First-principles data

[DFT (r2SCAN)] a-InGaZnO4 at a low density of 5.53 g/cm³, O atom (bonded to 2 In and 1 Ga at 1.84 to 2.34 Å), defect-free, quenched sample 5 (remark: such values missed their lab check; a learned potential made the glass): electric quadrupole coupling constant C_Q of the O-17 nucleus = 5.93 MHz, asymmetry parameter of the nuclear quadrupole interaction = 0.16